Calculated properties

rock-salt sodium bromide (Fm-3m), on the r2SCAN+rVV10 structure / r2SCAN+rVV10 with independent particles and G0W0's gap, at long wavelengths / refr. index: 1.61 / birefringence δ: 0.000; vs experiment: refractive index = 1.616 (at 2000 nm)
X2-yttrium oxyorthosilicate, on the r2SCAN+D4 structure / r2SCAN (remark: of the electrons alone, at long wavelengths) / refr. index: 1.82 / birefringence δ: 0.0281; vs experiment: refractive index = 1.8 (at 420 nm, at emission peak wavelength)